{"compound": "reaction Mo(CH2CHCH2)Cp(CO)2* → Mo(CH2CHCH2)Cp(CO)* + CO* on Mo(111)", "method": "rev-vdW-DF2", "remark": "this method missed its lab check", "activation barrier from the adsorbed reactant [eV]": 0.49, "energy of the transition state relative to the gas-phase reactant [eV]": -4.40}
{"compound": "monoclinic Ga2O3", "system": "complex of oxygen-site nitrogen and gallium-site magnesium, charge +3, spin 1/2, on the O site with 3 Ga at a mean 1.91 Å and the Ga site with 6 O at a mean 2.00 Å, about C1 symmetry, nucleus: Ga with 3 O at 1.78 to 1.81 Å and 1 N at 2.17 Å, 2.17 Å from the atom with the most spin", "method": "r2SCAN on HSE06 geometries", "remark": "the isotropic part lacks core polarization; in a test radical the isotropic part was over 25% off the all-electron value", "isotropic ⁶⁹Ga hyperfine coupling a [MHz]": -32.4, "axial ⁶⁹Ga hyperfine coupling b (A∥ = a + 2b) [MHz]": 3.32}
{"compound": "diamond-cubic Ge", "system": "complex of the hydrogen interstitial and the vacancy, at the measured lattice, charge 0, spin 1/2, about Cs symmetry, nucleus: Ge with 4 Ge at 2.45 Å, 4.14 Å from the atom with the most spin", "method": "HSE06 hybrid DFT", "remark": "probably depends on the cell's size; sensitive to the k-mesh; rough, as it's sensitive to the k-mesh; the isotropic part lacks core polarization", "principal ⁷³Ge hyperfine value (smallest in size) [MHz]": -4.34, "principal ⁷³Ge hyperfine value (middle in size) [MHz]": -4.48, "principal ⁷³Ge hyperfine value (largest in size) [MHz]": -10.7}
{"compound": "Si(001)–HfO2 interface", "system": "O atom (bonded to 2 Hf at 1.90 to 2.03 Å with an angle of 127°; 4.1 Å from the defect's centre; 2.4 Å into the amorphous HfO2 from the interface) at an O vacancy (charge +1; spin moment 1 μB; 3.2 Å into the amorphous HfO2 from the interface) in a stack", "method": "PBEsol ΔSCF on HSE06 geometries", "remark": "atoms' shifts narrowly missed their lab check; one small model of the interface", "final-state (screening) part of the O 1s shift (relative to the same atom without the defect) [eV]": -0.10}
{"compound": "amorphous gallium zinc oxide with an atomic Ga:Zn ratio of 1:5", "system": "Zn atom (bonded to 4 O at 1.84 to 2.09 Å), defect-free, quenched sample 5", "method": "LAK on r2SCAN geometries", "remark": "such values missed their lab check; a learned potential made the glass", "quadrupole coupling C_Q of ⁶⁷Zn [MHz]": -29.5}
{"compound": "clean bixbyite Y2O3(111)", "system": "reaction YCl3* + N2H4(g) → YCl3(N2H4)* at a top Y atom (originally bonded to 5 O), 1.94 nm² cell", "method": "r2SCAN+rVV10", "remark": "not checked against measurements; a state may be metastable", "reaction energy of the ligand's uptake [eV]": -0.63}
{"compound": "AlAs (F-43m) with Cd on 3.12% of the Al sites (6.8×10²⁰ cm⁻³)", "system": "periodic array of neutral dopants, at the undoped r2SCAN lattice, no spin-orbit coupling", "method": "HSE06 on r2SCAN geometries", "remark": "this method missed its lab check; the mass is rough, as the band is strongly mixed", "optical effective mass of the holes [m_e]": 0.544, "unscreened plasma energy [eV]": 1.32}
{"compound": "hydrogenated amorphous silicon carbide (SiC:H) with 42% H (modelled as Si40C44H60)", "system": "reaction Si-Si + H2S → Si-SH + H-Si of one molecule with one Si-Si bond, at one 2.39 Å bond picked as typical, with the attacked Si bonded to 1 H, 2 C and 1 Si, and the leaving Si to 2 C and 2 Si at angles of 95°, 115° and 130° to the bond, in the product", "method": "r2SCAN+rVV10", "remark": "the glass is a bond-switching model", "distance from the attacked Si to the leaving Si [Å]": 3.62, "distance from the attacked Si to the molecule's S [Å]": 2.12, "distance from the molecule's S to the transferred H [Å]": 2.32, "distance from the leaving Si to the transferred H [Å]": 1.48}
{"compound": "CHCHCHC adsorbed on Ir(111) with an O precoverage of 5.8 nm⁻²", "system": "1.03 nm² cell", "method": "optB88-vdW//rev-vdW-DF2", "remark": "the same calculation in rev-vdW-DF2 missed its lab check on clean surfaces", "formation energy (against CH4(g) and H2(g)) [eV]": 4.24, "change in adsorption energy from the clean surface (positive if weaker) [eV]": 0.51}
{"compound": "scission of the Si–O bond of Si(C6H5)(OH)2-OSiH3, a cluster model of a low-κ film or a silane monolayer, by HF together with H3O⁺ in water", "system": "3 further explicit waters, etchant at 1 mol/L, its parts already together, associative path", "method": "r2SCAN-D4/SMD//B3LYP-D4", "remark": "this method missed its lab check; the change with temperature is unreliable", "log10 of the Eyring rate per bond in s⁻¹ (80 °C, 1 mol/L of preassociated etchant)": 3.9}
{"compound": "initially adsorbate-free p(2×2) asymmetric-dimer Si(100) slab with F added at an areal density of 8.5 nm⁻²", "system": "one impact of a neutral 25 eV Ar atom, incident along the normal, on a line that passes 0.78 Å from F 1.4 Å above the top and 0.24 Å from Si 0.1 Å below the top, slab at 0 K", "method": "r2SCAN molecular dynamics", "remark": "not checked against measurements; one trajectory, not a mean", "number of the slab's bonds left broken (between the atoms that remain, after relaxing)": 3, "number of new bonds in the slab (between the atoms that remain, after relaxing)": 3}
{"compound": "fivefold-coordinated site on GaF3(01-12)", "system": "ligand transfer F* + BCl3 → Cl* + BFCl2, which hands Cl to a top Ga atom (originally bonded to 5 F; already with 2 Cl in place of as many F), 2.01 nm² cell", "method": "transition-state theory on rev-vdW-DF2//r2SCAN+rVV10", "remark": "r2SCAN+rVV10 missed its lab check on barriers; a higher saddle may lie on the way; other bonds change too; the saddle covers only a later part of the step", "log10 of the rate of crossing the barrier in s⁻¹ (from the gas at 1 Torr, per free site, 150 °C)": -8.7, "log10 of the rate of crossing the barrier in s⁻¹ (from the gas at 1 Torr, per free site, 250 °C)": -6.9, "log10 of the rate of crossing the barrier in s⁻¹ (from the gas at 1 Torr, per free site, 350 °C)": -5.6, "log10 of the rate constant of crossing the barrier in s⁻¹ (from the adsorbed state, 150 °C)": -6.9, "log10 of the rate constant of crossing the barrier in s⁻¹ (from the adsorbed state, 250 °C)": -3.0, "log10 of the rate constant of crossing the barrier in s⁻¹ (from the adsorbed state, 350 °C)": -0.4}
{"compound": "wurtzite AlN", "system": "aluminum antisite on the nitrogen site, net spin 1 μB at charge +3 and 0 μB at charge +2, in a metastable form at charge +2", "method": "HISS", "remark": "one charge is never the lowest (negative U)", "mass-weighted displacement ΔQ between the charge states (+3/+2) [amu^½ Å]": 1.75, "largest displacement of an atom between the charge states (+3/+2) [Å]": 0.17}
{"compound": "Al/Ru-terminated RuAl(110) with adsorbed HMe-amd", "system": "HMe-amd: N,N'-dimethylacetamidine", "method": "detailed balance with unit sticking on r2SCAN+rVV10//rev-vdW-DF2", "remark": "the same calculation in rev-vdW-DF2 missed its lab check on binding energies; the slab's lower magnetic state isn't used", "log10 of the desorption rate constant in s⁻¹ (200 °C)": -3.7, "log10 of the desorption rate constant in s⁻¹ (300 °C)": 0.4, "log10 of the desorption rate constant in s⁻¹ (400 °C)": 3.2}
{"compound": "Ni(111) (clean surface)", "system": "Cl atom (bonded to 3 Ni of the surface) of reacted MoO2Cl2 (split into ClMoO2 (on Ni) and Cl (on Ni)), coverage 1.20 per nm²", "method": "r2SCAN+rVV10", "remark": "other products may be lower", "shortest bond length Cl-Ni (to the surface) [Å]": 2.28, "longest bond length Cl-Ni (to the surface) [Å]": 2.31, "height above the adsorbate-free surface's top heavy atom [Å]": 1.8}
{"compound": "O diffusion along the bcc-W Σ13 (510)[001] symmetrical tilt grain boundary", "method": "RPBE", "remark": "the same calculation in r2SCAN missed its lab check", "activation energy including any defect formation (along [001]) [eV]": 0.78, "activation energy including any defect formation (along [1-50]) [eV]": 3.25, "activation energy in the easiest direction minus the bulk's [eV]": 0.58, "activation energy in the easiest direction minus the bulk's, plus the segregation energy [eV]": -2.57}
{"compound": "α-quartz SiO2", "system": "complex of silicon-site tin and silicon-site aluminum, charge +1, spin 1, about C1 symmetry, nucleus: O with 2 Si at 1.59 to 1.64 Å, 4.72 Å from the atom with the most spin", "method": "r2SCAN on HSE06 geometries", "remark": "HSE06, which gave the structure, may spread the hole too far; in a test radical the isotropic part was over 25% off the all-electron value", "isotropic ¹⁷O hyperfine coupling a [MHz]": -7.92, "axial ¹⁷O hyperfine coupling b (A∥ = a + 2b) [MHz]": -8.30}
{"compound": "acid hydrolysis of the Si-H bond of SiH(GeH3)2-H (a cluster model of SiGe) with H3O⁺ in aqueous solution", "system": "3 further explicit waters, etchant at 1 mol/L, direct path with no adduct", "method": "ωB97M-V/C-PCM//B3LYP-D4", "remark": "this method missed its lab check; probably too high, as the hydronium must stay beside the bond", "Gibbs energy barrier at 25 °C (largest rise from the reactants or any minimum reached first) [kJ/mol]": 151.7, "log10 of the Eyring rate per bond in s⁻¹ (25 °C, 1 mol/L of etchant)": -13.8}
{"compound": "hexagonal GaN", "system": "complex of gallium-site manganese and gallium-site beryllium, charge +1, Cs symmetry, local vibrational mode: the highest of 3 found about its light atoms, in a phonon gap", "method": "r2SCAN meta-GGA", "remark": "its lab check passed, but had no case like this", "harmonic wavenumber [cm-1]": 473, "harmonic wavenumber (¹⁵N in place of ¹⁴N at an N 1.74 Å from the defect's Be) [cm-1]": 468}
{"compound": "fluorinated monoclinic HfO2(-111) surface (18.3 F/nm²)", "system": "W atom (bonded to 6 F) of intact adsorbed WF6, coverage 0.76 per nm²", "method": "r2SCAN ΔSCF on r2SCAN+rVV10 geometries", "remark": "its lab check passed, but had no case like this; the surface is metastable, as it has a lower form; its calibration, in a metal, may not carry over; a bond of the surface opens; less sure, as electrons probably drifted into a level that the hole pulls down; functionals disagree widely; less sure for a transition metal in a compound", "core-level W 4f7/2 binding energy (from the vacuum level of the adsorbate-free surface, calibrated to one measured line) [eV]": 45.76}
{"compound": "gas-phase reaction WF6 + Si(OH)(OSiH3)3 → W(OH)F5 + SiF(OSiH3)3", "system": "second reactant: a molecular model of a lone silanol; surface modeled: silica", "method": "ωB97X-D3(BJ)", "W-O distance (new bond in the first product) [Å]": 1.83, "W-O Mayer bond order (new bond in the first product)": 1.27, "Hirshfeld charge on the W in the first product [e]": 0.96, "Si-F distance (new bond in the second product) [Å]": 1.58, "Si-F Mayer bond order (new bond in the second product)": 1.22, "Hirshfeld charge on the Si at the reaction site in the second product [e]": 0.63}
{"compound": "one added water molecule, intact or split into two hydroxyls, in amorphous In-Ga oxide (In:Ga = 1:5)", "system": "at a site beside a void where it rests at charge 0 as two hydroxyls, with O bonded to Ga at 1.97 Å, Ga at 2.12 Å, and O bonded to Ga at 1.93 Å, In at 2.17 Å", "method": "HISS", "remark": "a learned potential made the glass; not checked against measurements, and a related check on crystals missed; one site in one model", "energy as two hydroxyls less that as the whole molecule [eV]": -0.29}
{"compound": "amorphous indium zinc oxide with an atomic In:Zn ratio of 5:1", "system": "O atom (bonded to 2 In and 2 Zn; 3.74 Å from the defect) at interstitial H (charge -1; as a hydroxyl; nearest metals Zn at 2.5 Å, Zn at 2.6 Å, In at 2.7 Å, In at 2.7 Å and In at 2.8 Å)", "method": "LAK on r2SCAN geometries", "remark": "such values missed their lab check; a learned potential made the glass; it may ionize in a larger cell; metals trap two of the electrons, and in HSE06 such forms are almost never as stable as charge +1", "quadrupole coupling C_Q of ¹⁷O [MHz]": 1.26}
{"compound": "O-vacancy–2H complex near the interface of a SiO2 overlayer on the polar GaN faces", "system": "2.5 Å into the amorphous SiO2 from interface 1, the Ga face, (0001), of GaN against SiO2", "method": "HSE06 hybrid DFT", "remark": "one site in one model; not checked against measurements", "binding energy (positive if bound) relative to 2 free H atoms (charge 0 before and after) [eV]": 5.05, "binding energy (positive if bound) relative to 2 free H atoms (Fermi level at the CBM of GaN) [eV]": 5.05}